DFT-PBEsol predicts that the band of the O-H stretch of weakly hydrogen-bonded OH bonded to Si (one mode per cell) at the reacting site before the step O-SiH2I* + H2O → O-SiH2(OH)* + HI (earlier: SiH2I2 binds at O-H and loses I as HI) on α-cristobalite SiO2(101) slab bearing 4.9 single silanols (≡Si-OH) per square nanometer of surface (1.6 nm² supercell) (remark: not checked against measurements) has an out-of-plane IR intensity per cell of 180 km/mol.
r2SCAN on r2SCAN+rVV10 geometries predicts that a surface Mo atom (bonded to 10 Mo, and to N of the adsorbate; 0.1 Å above the adsorbate-free surface's top heavy atom) beside intact adsorbed tBuNH2 on bare Mo(110) (coverage 0.89 per nm²) has a Mo Bader charge (ground state) of 0.20 e and a Mo Bader charge (core-hole state, incl. hole charge) of -0.24 e.
rev-vdW-DF2 gives Nb_Si in NiSi(010) (Ni/Si-terminated, site depth 5.0 Å) (unit cell with b < a < c) (remark: this method missed its lab check on pure metals) a formation energy of substitutional Nb on the Si site (referenced to the elemental solids) of 1.95 eV.
DD-PBE0 + transition-state theory with r2SCAN prefactors gives interstitial F in amorphous In-Ga-Zn oxide (In:Ga:Zn = 4:1:1) (mean over sites) (remark: a learned potential made the glass; not checked against measurements; a lower hop is often missed; one hop doesn't show how mobile it is) a log10 ν for the lowest-barrier F move to another site, ν in s⁻¹, q = -1, at 100 °C of -0.4, a log10 ν for the lowest-barrier F move to another site, ν in s⁻¹, q = -1, at 250 °C of 3.4 and a log10 ν for the lowest-barrier F move to another site, ν in s⁻¹, q = -1, at 400 °C of 5.5.
r2SCAN-D4/SMD//B3LYP-D4 predicts that the aqueous cleavage of the Si-O bond of Si(OSiH3)(OH)2-OSiH3 (a cluster model of SiO2) by HF2⁻ (4 further explicit waters, etchant at 1 mol/L, associative path) (remark: this method missed its lab check; the change with temperature is unreliable) has a common logarithm of the transition-state theory (TST) rate per bond per second in 1 molar etchant at 80 °C of 6.3.
DFT-r2SCAN gives a He_i center in bcc Ta (in the lowest-energy configuration along its migration path) (remark: the same calculation in PBEsol missed its lab check) a minimum principal component of the elastic dipole tensor (positive = expansive) of 6.7 eV, a median of the three elastic dipole tensor eigenvalues (positive when the crystal tends to expand) of 6.7 eV and a largest principal value of the elastic dipole tensor (positive for lattice expansion) of 8.4 eV.
B3LYP-D4/C-PCM predicts that the intermediate in the aqueous cleavage of the Si-O bond of Si(GeH3)3-OH (a cluster model of SiGe) by OH⁻ (3 further explicit waters, etchant at 1 mol/L, associative path; at this point: adduct) has a Si–O(leaving group) distance of 1.716 Å.
PBEsol on HSE06 geometries gives B_Si–B_Si in Si2N2O (Cmc2_1) (charge -1, spin 1/2, about C1 symmetry, nucleus: Si with 1 O at 1.62 Å and 3 N at 1.71 to 1.79 Å, 1.79 Å from the atom with the most spin) (remark: the isotropic part lacks core polarization) an isotropic hyperfine constant a(²⁹Si) of 26.2 MHz and a b(²⁹Si) (A∥ = a + 2b) of -0.52 MHz.